crystal & space group & case & method & calculated bandgap [eV] \\
\hline
NaLiTaNbO6 & R3 & 2 + 2 superlattice & DFT (PBEsol) & 3.08 \\
ZrAsBr & - & two-dimensional crystal, bilayer, 0° twist, As atop Br & HSE06@PBE & 1.79 \\